DFT results

Compound  Case  Method  Remark  Result
SiO2 on the polar faces of 4H-SiC  C atom (bonded to 4 Si at 1.79 to 1.86 Å; 2.8 Å from the defect's centre; 1.6 Å into the 4H-SiC from the interface at the Si face (0001) of 4H-SiC) at interstitial H (charge 0; spin moment 1 μB; 1.2 Å into the amorphous SiO2 from the interface at the Si face (0001) of 4H-SiC) in a stack  r²SCAN ΔSCF on HSE06 geometries  atoms' shifts narrowly missed their lab check; one small model of the interface; the mean of any spin-split line  core-level C 1s binding-energy shift (relative to the same atom without the defect) 0.62 eV
clean GaN(10-10) surface  C atom (bonded to 3 H and In; C-In 2.24 Å; one of 2 alike) of intact adsorbed InMe3, surface coverage 1.01 nm⁻²  r²SCAN ΔSCF on r²SCAN+rVV10 geometries  not checked against measurements; at best metastable, as a reacted form is lower  core-level C 1s binding-energy shift (relative to C bonded to 3 H and In in gaseous InMe3) -1.19 eV; initial-state part of the C 1s shift (relative to C bonded to 3 H and In in gaseous InMe3) 0.54 eV; final-state (screening) part of the C 1s shift (relative to C bonded to 3 H and In in gaseous InMe3) -1.73 eV
hydroxylated (111) surface of bixbyite-type In$_{2}$O$_{3}$ with a bridging OH coverage of 3.4 nm⁻²  C atom (in C2H3O2; bonded to 2 O and C) of reacted acetic acid (split into C2H3O2 (on In) and H (on O)), surface coverage 0.56 nm⁻²  r²SCAN ΔSCF on r²SCAN+rVV10 geometries  not checked against measurements; other products may be lower; less sure, as electrons probably drifted into a level that the hole pulls down  core-level C 1s binding-energy shift (relative to C bonded to 2 O and C in gaseous AcOH) -2.21 eV; final-state (screening) part of the C 1s shift (relative to C bonded to 2 O and C in gaseous AcOH) -2.01 eV
clean W(110)  C atom (bonded to H, O and C, and to 2 W of the surface) of intact adsorbed benzaldehyde, surface coverage 0.88 nm⁻²  RPBE ΔSCF on r²SCAN+rVV10 geometries  not checked against measurements  core-level C 1s binding-energy shift (relative to C bonded to H, O and C in gaseous benzaldehyde, after adding the adsorbate-free surface's work function) -2.30 eV
α-cristobalite SiO2(101) with 4.9 single silanols per nm²  C atom (in C6H17N3Zr; bonded to 2 H and N) of the adsorbed product of the step O-Zr(NMe2)3* + H → O-Zr(NMe2)2(NMeCH2)* + H2 (earlier: Zr(NMe2)4 binds at O-H and loses NMe2 as HNMe2), coverage 0.61 per nm²  r²SCAN ΔSCF on r²SCAN+rVV10 geometries  not checked against measurements; the product may have lower forms; about the mean of a spin-split line  core-level C 1s binding-energy shift (relative to C bonded to 3 H and N in gaseous Zr(NMe2)4, a mean over 8 such atoms) -1.32 eV; initial-state part of the C 1s shift (relative to C bonded to 3 H and N in gaseous Zr(NMe2)4, a mean over 8 such atoms) 0.16 eV; final-state (screening) part of the C 1s shift (relative to C bonded to 3 H and N in gaseous Zr(NMe2)4, a mean over 8 such atoms) -1.48 eV
bare zinc-blende ZnS(110)  C atom (bonded to 2 H, C and S) of intact adsorbed EtSH, surface coverage 0.82 nm⁻²  PBEsol ΔSCF on r²SCAN+rVV10 geometries  not checked against measurements  core-level C 1s binding-energy shift (relative to C bonded to 2 H, C and S in gaseous EtSH) -0.51 eV
hydroxylated α-Al$_{2}$O$_{3}$(0001) surface with 15.3 bridging OH groups per nm²  C atom (in a molecule with no bond to the surface; bonded to 2 H and 2 C; one of 2 alike) of intact adsorbed tricarbonyl(1,3-cyclohexadiene)ruthenium, surface coverage 0.73 nm⁻²  PBEsol ΔSCF on r²SCAN+rVV10 geometries  not checked against measurements  core-level C 1s binding-energy shift (relative to C bonded to 2 H and 2 C in gaseous Ru(chd)(CO)3) -0.82 eV
amorphous InGaZnO4 with 6.9 OH per nm²  C atom (in C2H6AlO; bonded to 3 H and C) of the adsorbed product of the step O-AlEt2* + H2O → O-AlEt(OH)* + C2H6 (earlier: AlEt3 monomer binds at O-H and loses Et as C2H6), coverage 0.86 per nm²  PBEsol ΔSCF on r²SCAN+rVV10 geometries  not checked against measurements; one small patch, and a learned potential made the glass; the surface is metastable, as it has a lower form; the product may have lower forms  core-level C 1s binding-energy shift (relative to C bonded to 3 H and C in gaseous AlEt3) -1.20 eV
distorted, bare (100) slab of cubic TaN  C atom (bonded to 3 H and C; one of 6 alike) of intact adsorbed SiH2(NHtBu)2, surface coverage 0.65 nm⁻²  RPBE ΔSCF on r²SCAN+rVV10 geometries  not checked against measurements; the thin slab distorts; the surface is metastable, as it has a lower form; the slab is probably too thin, so it may be 0.4 eV off; the hole is probably overscreened in this small cell  core-level C 1s binding-energy shift (relative to C bonded to 3 H and C in gaseous SiH2(NHtBu)2, after adding the adsorbate-free surface's work function) -0.75 eV
hydroxylated monoclinic HfO2(-111), with 2.3 terminal OH and 2.3 bridging OH per nm²  C atom (in C5H12CuSi; bonded to 2 H, C and Cu) of the adsorbed product of the step O-H* + Cu(hfac)(vtms) → O-Cu(vtms)* + Hhfac (vtms = vinyltrimethylsilane), coverage 0.76 per nm²  r²SCAN ΔSCF on r²SCAN+rVV10 geometries  not checked against measurements; the product may have lower forms  core-level C 1s binding-energy shift (relative to C bonded to 2 H, C and Cu in gaseous Cu(hfac)(vtms)) -0.83 eV; initial-state part of the C 1s shift (relative to C bonded to 2 H, C and Cu in gaseous Cu(hfac)(vtms)) 0.02 eV; final-state (screening) part of the C 1s shift (relative to C bonded to 2 H, C and Cu in gaseous Cu(hfac)(vtms)) -0.85 eV
clean Mo(110)  C atom (bonded to H and 2 C, and to Mo of the surface; C-C 1.43 to 1.45 Å, C-surface Mo 2.53 Å; one of 3 alike) of intact adsorbed benzaldehyde, surface coverage 0.89 nm⁻²  PBEsol ΔSCF on r²SCAN+rVV10 geometries  not checked against measurements  core-level C 1s binding-energy shift (relative to C bonded to H and 2 C in gaseous benzaldehyde, a mean over 3 such atoms, after adding the adsorbate-free surface's work function) -1.35 eV
clean Cu(100)  C atom (in CH3; bonded to 3 H, and to 2 Cu of the surface) of the adsorbed product of the step AlMe3 → AlMe2* + Me*, surface coverage 0.99 nm⁻²  r²SCAN ΔSCF on r²SCAN+rVV10 geometries  not checked against measurements; the product may have lower forms  core-level C 1s binding-energy shift (relative to C bonded to 3 H and Al in gaseous AlMe3, after adding the adsorbate-free surface's work function) -1.57 eV; initial-state part of the C 1s shift (relative to C bonded to 3 H and Al in gaseous AlMe3, after adding the adsorbate-free surface's work function) 1.63 eV; final-state (screening) part of the C 1s shift (relative to C bonded to 3 H and Al in gaseous AlMe3, after adding the adsorbate-free surface's work function) -3.20 eV
clean Pd(111)  C atom (bonded to H, 2 C and Ru, and to Pd of the surface) of intact adsorbed Ru(EtCp)2, surface coverage 0.95 nm⁻²  RPBE ΔSCF on r²SCAN+rVV10 geometries  not checked against measurements; partly dissociated, with a bond stretched by over 18%  core-level C 1s binding-energy shift (relative to C bonded to H, 2 C and Ru in gaseous Ru(EtCp)2, 1.43, 1.43 and 2.18 Å from its heavy neighbours, after adding the adsorbate-free surface's work function) -0.28 eV
(001)-oriented anatase TiO$_{2}$ after surface hydroxylation (4.7 × 10¹⁴ terminal OH groups/cm²)  C atom (bonded to 3 H and C) of intact adsorbed Si(nPr)Cl3, surface coverage 0.78 nm⁻²  PBEsol ΔSCF on r²SCAN+rVV10 geometries  not checked against measurements; the real surface's full reconstruction is left out  core-level C 1s binding-energy shift (relative to C bonded to 3 H and C in gaseous Si(nPr)Cl3) -1.05 eV
H-terminated Si(110) (one H per top-layer Si atom)  C atom (in C5H3F6O2; bonded to H, O and 2 C) of reacted hexafluoroacetylacetone (enol) (turned into C5H3F6O2 (with H from the slab, on Si)), surface coverage 0.80 nm⁻²  r²SCAN ΔSCF on r²SCAN+rVV10 geometries  not checked against measurements; other products may be lower  core-level C 1s binding-energy shift (relative to C bonded to O and 2 C in gaseous Hhfac, 1.23, 1.43 and 1.54 Å from its heavy neighbours) -2.44 eV; initial-state part of the C 1s shift (relative to C bonded to O and 2 C in gaseous Hhfac, 1.23, 1.43 and 1.54 Å from its heavy neighbours) -1.01 eV; final-state (screening) part of the C 1s shift (relative to C bonded to O and 2 C in gaseous Hhfac, 1.23, 1.43 and 1.54 Å from its heavy neighbours) -1.43 eV
clean TiN(100) surface  C atom (bonded to 3 H and B, and to Ti of the surface; one of 2 alike) of intact adsorbed BMe3, surface coverage 0.86 nm⁻²  r²SCAN ΔSCF on r²SCAN+rVV10 geometries  not checked against measurements; the hole is probably overscreened in this small cell  core-level C 1s binding-energy shift (relative to C bonded to 3 H and B in gaseous BMe3, after adding the adsorbate-free surface's work function) -2.52 eV; final-state (screening) part of the C 1s shift (relative to C bonded to 3 H and B in gaseous BMe3, after adding the adsorbate-free surface's work function) -2.44 eV
gaseous trifluoroiodomethane (CF3I)  C atom (bonded to 3 F and I), isolated gas-phase molecule  all-electron r²SCAN ΔSCF on r²SCAN+rVV10 geometries  -  core-level C 1s binding-energy shift (relative to C bonded to 4 H in gaseous CH4) 8.14 eV
hydroxylated wurtzite ZnO(10-10), with 3.0 terminal OH, 3.0 bridging OH and 3.0 H2O per nm²  C atom (in C4H12NSi; bonded to 3 H and C; one of 2 alike) of the adsorbed product of the step O-H* + SiH2(NEt2)2 → O-SiH2(NEt2)* + HNEt2, coverage 0.75 per nm²  r²SCAN ΔSCF on r²SCAN+rVV10 geometries  not checked against measurements; the product may have lower forms  core-level C 1s binding-energy shift (relative to C bonded to 3 H and C in gaseous SiH2(NEt2)2) -0.80 eV; initial-state part of the C 1s shift (relative to C bonded to 3 H and C in gaseous SiH2(NEt2)2) -0.10 eV; final-state (screening) part of the C 1s shift (relative to C bonded to 3 H and C in gaseous SiH2(NEt2)2) -0.70 eV
clean Rh(111)  C atom (in C8H13Pt; bonded to H, 2 C and Pt; one of 4 alike) of the adsorbed product of the step Pt(MeCp)Me3 → Pt(MeCp)Me2* + Me*, surface coverage 1.01 nm⁻²  RPBE ΔSCF on r²SCAN+rVV10 geometries  not checked against measurements; the product may have lower forms; a charge-transfer final state, so the main line may lie higher  core-level C 1s binding-energy shift (relative to C bonded to H, 2 C and Pt in gaseous Pt(MeCp)Me3, C-C 1.43 Å, C-Pt 2.33 Å, after adding the adsorbate-free surface's work function) -0.81 eV
clean Co(0001)  C atom (in C2H6Al; bonded to 3 H and Al; one of 2 alike) of the adsorbed product of the step AlMe3 → AlMe2* + Me*, surface coverage 1.19 nm⁻²  RPBE ΔSCF on r²SCAN+rVV10 geometries  not checked against measurements; the product may have lower forms  core-level C 1s binding-energy shift (relative to C bonded to 3 H and Al in gaseous AlMe3, after adding the adsorbate-free surface's work function) -1.56 eV
clean (100) surface of germanium with p(2×2) ordering of buckled dimers  C atom (in C5H5Mg; bonded to H, 2 C and Mg; one of 5 alike) of the adsorbed product of the step MgCp2 → Mg(C5H5)* + C5H5*, surface coverage 0.78 nm⁻²  PBEsol ΔSCF on r²SCAN+rVV10 geometries  not checked against measurements; the product may have lower forms  core-level C 1s binding-energy shift (relative to C bonded to H, 2 C and Mg in gaseous MgCp2) -1.06 eV
clean AlN(10-10) surface  C atom (bonded to H and 2 C, and to N of the surface) of intact adsorbed Ru(EtCp)2, surface coverage 0.59 nm⁻²  r²SCAN ΔSCF on r²SCAN+rVV10 geometries  not checked against measurements; partly dissociated, with a bond stretched by over 18%  core-level C 1s binding-energy shift (relative to C bonded to H, 2 C and Ru in gaseous Ru(EtCp)2, 1.43, 1.43 and 2.18 Å from its heavy neighbours) 0.86 eV; initial-state part of the C 1s shift (relative to C bonded to H, 2 C and Ru in gaseous Ru(EtCp)2, 1.43, 1.43 and 2.18 Å from its heavy neighbours) 1.96 eV; final-state (screening) part of the C 1s shift (relative to C bonded to H, 2 C and Ru in gaseous Ru(EtCp)2, 1.43, 1.43 and 2.18 Å from its heavy neighbours) -1.10 eV
clean diamond C(100)(2×1), symmetric-dimer reconstruction  C atom (bonded to H, N and C, and to C of the surface) of intact adsorbed pyridine, surface coverage 0.99 nm⁻²  r²SCAN ΔSCF on r²SCAN+rVV10 geometries  not checked against measurements  core-level C 1s binding-energy shift (relative to C bonded to H, N and C in gaseous pyridine) -0.40 eV; initial-state part of the C 1s shift (relative to C bonded to H, N and C in gaseous pyridine) 1.10 eV; final-state (screening) part of the C 1s shift (relative to C bonded to H, N and C in gaseous pyridine) -1.50 eV
clean Ir(111)  C atom (in C4H10AlO; bonded to H, O and 2 C) of the adsorbed product of the step AlMe2(OiPr) → AlMe(OiPr)* + Me*, surface coverage 0.98 nm⁻²  r²SCAN ΔSCF on r²SCAN+rVV10 geometries  not checked against measurements; the product may have lower forms  core-level C 1s binding-energy shift (relative to C bonded to H, O and 2 C in gaseous AlMe2(OiPr), after adding the adsorbate-free surface's work function) -0.67 eV; initial-state part of the C 1s shift (relative to C bonded to H, O and 2 C in gaseous AlMe2(OiPr), after adding the adsorbate-free surface's work function) 1.52 eV; final-state (screening) part of the C 1s shift (relative to C bonded to H, O and 2 C in gaseous AlMe2(OiPr), after adding the adsorbate-free surface's work function) -2.19 eV